| Compound | Case | Functional | Remark | ΔE_sol (host + bixbyite Y2O3 → doped host + monoclinic HfO2) [eV per Y] | Dopant-induced shift in the vacuum-level step ΔE_vac (dopant side minus far side) [eV] |
|---|---|---|---|---|---|
| m-Hf0.5Zr0.5O2 (-111) slab in vacuum (P21/c, 6 cation layers) | Hf and Zr in alternate planes, 2×1 cell, bare, doped with 2 Y for Hf and 1 O vacancy per 88 Å² cell, dopants in the second cation layer | r2SCAN+rVV10 | not checked against measurements; includes a move of the O vacancy to the surface | 0.454 | -0.32 |